Calculations on Ca2PH (P-6m2) (at 6 GPa) with SCAN yield an electron effective mass of 1.39 m_0.
Calculations on rhombohedral BiFeO3 (R3c) with mBJ yield an electron effective mass of 4.48 m_0.
With PBEsol, we obtain for Ge3Si5 (#8) (uniaxial strain ε = +1.5% along [100]) (remark: doubtful: the gap is so narrow that the bands may be inverted) an electron effective mass of 0.27 m_0.
With PBE, we obtain for Ca2SbTaO6 (#87) (at 4 GPa) an electron effective mass of 0.58 m_0.
Calculations on lutetium scandium oxide (LuScO3) (#156) with WC yield an electron effective mass of 1.00 m_0.
Calculations on ZrTi3O8 (#21) (uniaxial strain ε = +1.5% along [001]) with PBEsol yield an electron effective mass of 0.63 m_0.
Calculations on orthorhombic SiSe2 (Ibam) (+1.5% biaxial strain in the (001) plane) with r²SCAN+rVV10 yield an electron effective mass of 0.71 m_0.
Calculations on W3MoO12 (P4mm) (at 12 GPa) with PBE (remark: doubtful) yield an electron effective mass of 0.22 m_0.
Calculations on lead zirconate titanate 50/50 (Pb2ZrTiO6) (#107) with PBEsol (remark: doubtful) yield an electron effective mass of 0.82 m_0.
With rev-vdW-DF2, we obtain for MgPb2O3 (#99) (remark: doubtful) an electron effective mass of 0.49 m_0.
Calculations on Ag2TaNbO6 (#146) with r2SCAN (remark: doubtful) yield an electron effective mass of 1.43 m_0.
With optB88-vdW, we obtain for ZnCdTe2 (#156) an electron effective mass of 0.06 m_0.
Calculations on Li2CuF4 (P21/c) with PBE+D3(BJ) (remark: doubtful) yield an electron effective mass of 5.14 m_0.
Calculations on PbCdSe2 (R-3m) with r2SCAN yield an electron effective mass of 0.20 m_0.
Calculations on stannic sulfide (SnS2) (#122) (sheared by +1.2% between the [001] and [110] axes) with revPBE yield an electron effective mass of 0.31 m_0.
Calculations on CdMnTe2 (Cm) (+0.75% shear strain between [100] and [010]) with vdW-DF2 yield an electron effective mass of 0.13 m_0.
Calculations on BiSbO3 (#148) with r2SCAN yield an electron effective mass of 0.72 m_0.
Calculations on BaSnZr2O6 (#25) with r2SCAN yield an electron effective mass of 0.85 m_0.
Calculations on YScAlN3 (#12) (uniaxial strain ε = -1.2% along [001]) with PBE yield an electron effective mass of 0.30 m_0.
With PBE+D3(BJ), we obtain for BiSbSe3 (#8) (remark: doubtful: the gap is so narrow that the bands may be inverted) an electron effective mass of 0.15 m_0.
Calculations on Hf2ZrS6 (#164) (sheared by +1.5% between the [11-20] and [1-100] axes) with LDA (remark: doubtful) yield an electron effective mass of 0.53 m_0.
Calculations on In7AlP6As2 (#6) with PBE yield an electron effective mass of 0.03 m_0.
With rVV10, we obtain for K2HgF2Cl2 (#139) an electron effective mass of 0.62 m_0.
Calculations on WMoTe4 (Pmmn) with PBE (remark: doubtful: the k-points may have missed a band edge, or a crossing of bands) yield an electron effective mass of 0.55 m_0.